transition-state theory on r²SCAN+rVV10 gives the reaction Si-Si + HBr → Si-Br + H-Si of one molecule with one Si-Si bond in SiOₓ (amorphous, x = 1.75, cell formula Si$_{40}$O$_{70}$) (representative site, bond length 2.35 Å, first shell of attacked Si: 3 O + 1 Si, first shell of leaving Si: 3 O + 1 Si at 106°, 109°, 117° to the bond) (remark: not checked against measurements; the glass is a bond-switching model; other bonds change too; no tunnelling or back reaction) a pre-exponential factor including the ZPE term at 900 °C (log10 of the value in s⁻¹) of 12.1.
transition-state theory on r²SCAN+rVV10 predicts that the reaction Si-H + HBr → Si-Br + H2 of one molecule with one Si-H bond in hydrogenated amorphous SiC with 42 atomic percent hydrogen (simulated as Si$_{40}$C$_{44}$H$_{60}$) (one 1.5 Å bond chosen for a low-energy saddle point, first coordination shell 1 H + 3 C around the attacked Si and 1 Si around the leaving H) (remark: not checked against measurements; the glass is a bond-switching model; no tunnelling or back reaction) has a pre-exponential factor including the ZPE term at 400 °C (log10 of the value in s⁻¹) of 13.1.
transition-state theory on r²SCAN+rVV10 predicts that the reaction Si-CH3 + HBr → Si-Br + CH4 of one molecule with one Si-CH3 bond in OSG (SiCOH) with one methyl group per Si atom (modeled as Si$_{22}$C$_{22}$O$_{33}$H$_{66}$) (for one 1.85 Å Si–C bond selected for low product energy, attacked Si coordinated by 2 O and 2 C, leaving C by 3 H and 1 Si, at 111°, 111° and 112° to the breaking bond) (remark: not checked against measurements; the glass is a bond-switching model; no tunnelling or back reaction) has a pre-exponential factor including the ZPE term at 900 °C (log10 of the value in s⁻¹) of 11.5.
transition-state theory on r²SCAN+rVV10 gives the reaction Si-O + H2S → Si-SH + H-O of one molecule with one Si-O bond in amorphous phase of HfSiO$_4$ (at one 1.63 Å bond of the attacked SiO4 unit, selected for low transition-state energy, the leaving O bridging 1 Si and 1 Hf at an angle of 121°) (remark: not checked against measurements; a learned potential made the glass; other bonds change too; the highest of 2 saddles; includes the molecule's move from another atom, where it may react more easily; rough, as the saddle's unstable mode wasn't resolved; no tunnelling or back reaction) a pre-exponential factor including the ZPE term at 25 °C (log10 of the value in s⁻¹) of 12.0, a pre-exponential factor including the ZPE term at 400 °C (log10 of the value in s⁻¹) of 12.3 and a pre-exponential factor including the ZPE term at 900 °C (log10 of the value in s⁻¹) of 12.4.
transition-state theory on r²SCAN+rVV10 predicts that the reaction As-Se + HF → As-F + H-Se of one molecule with one As-Se bond in amorphous phase of As$_2$Se$_3$ (at a typical As–Se–As linkage of 100°, breaking bond 2.4 Å, target As bonded to 3 Se, leaving Se to 2 As) (remark: not checked against measurements; a learned potential made the glass; the highest of 2 saddles; no tunnelling or back reaction) has a pre-exponential factor including the ZPE term at 25 °C (log10 of the value in s⁻¹) of 12.9, a log10(k/s⁻¹) at 400 °C, with the molecule already next to the bond of 1.6, a common logarithm of the rate per bond in s⁻¹ at sorption equilibrium with 1 bar of gas at 400 °C of -1.9, a pre-exponential factor including the ZPE term at 400 °C (log10 of the value in s⁻¹) of 12.4, a log10(k/s⁻¹) at 900 °C, with the molecule already next to the bond of 6.0 and a common logarithm of the rate per bond in s⁻¹ at sorption equilibrium with 1 bar of gas at 900 °C of 1.5.
transition-state theory on r²SCAN+rVV10 gives the reaction Te-O + NH3 → Te-NH2 + H-O of one molecule with one Te-O bond in amorphous phase of TeO$_2$ (at a typical Te–O–Te linkage of 123°, breaking bond 1.99 Å, target Te bonded to 4 O, leaving O to 2 Te) (remark: not checked against measurements; a learned potential made the glass; other bonds change too; includes the molecule's move from another atom, where it may react more easily; the attacked bond doesn't fully break; no tunnelling or back reaction) a pre-exponential factor including the ZPE term at 25 °C (log10 of the value in s⁻¹) of 14.9, a log10(k/s⁻¹) at 400 °C, with the molecule already next to the bond of 1.9, a pre-exponential factor including the ZPE term at 400 °C (log10 of the value in s⁻¹) of 13.8, a log10(k/s⁻¹) at 900 °C, with the molecule already next to the bond of 6.6 and a pre-exponential factor including the ZPE term at 900 °C (log10 of the value in s⁻¹) of 13.4.
transition-state theory on r²SCAN+rVV10 predicts that the reaction Si-O + CH3OH → Si-OCH3 + H-O of one molecule with one Si-O bond in H-containing amorphous SiOCN (11 at.% H, simulated as Si$_{40}$O$_{40}$N$_{18}$C$_{10}$H$_{14}$) (one scissile bond of 1.63 Å selected for a low-lying transition state, with 4 O around the target Si and 2 Si around the leaving O, whose other bond is at 156° to it) (remark: not checked against measurements; the glass is a bond-switching model; no tunnelling or back reaction) has a pre-exponential factor including the ZPE term at 25 °C (log10 of the value in s⁻¹) of 12.7, a log10(k/s⁻¹) at 400 °C, with the molecule already next to the bond of 4.6, a common logarithm of the rate per bond in s⁻¹ at sorption equilibrium with 1 bar of gas at 400 °C of 2.7, a pre-exponential factor including the ZPE term at 400 °C (log10 of the value in s⁻¹) of 11.7, a log10(k/s⁻¹) at 900 °C, with the molecule already next to the bond of 7.3 and a common logarithm of the rate per bond in s⁻¹ at sorption equilibrium with 1 bar of gas at 900 °C of 3.3.